clean C54 TiSi₂(001) surface, surface Ti atom (bonded to 6 Si, and to O of the adsorbate; level with the adsorbate-free surface's top heavy atom) beside adsorbed atomic O, adsorbate coverage of 0.64 per nm² by RPBE ΔSCF on r2SCAN+rVV10 geometries (remark: its lab check passed, but had no case like this; the thin slab distorts; the surface is metastable, as it has a lower form) → XPS chemical shift of Ti 2p3/2 from the substrate component 0.72 eV
bare TiN(100) surface, surface Ti atom (bonded to 5 N, and to Cl of the adsorbate; 0.1 Å below the adsorbate-free surface's top heavy atom; one of 4 alike) beside intact adsorbed HfCl4, adsorbate coverage of 0.86 per nm² by r2SCAN ΔSCF on r2SCAN+rVV10 geometries (remark: its lab check passed, but had no case like this) → XPS chemical shift of Ti 2p3/2 from the substrate component 0.04 eV, Ti 2p3/2 initial-state shift vs. the substrate line 0.11 eV, final-state (screening) contribution to the Ti 2p3/2 binding energy shift from the substrate line -0.07 eV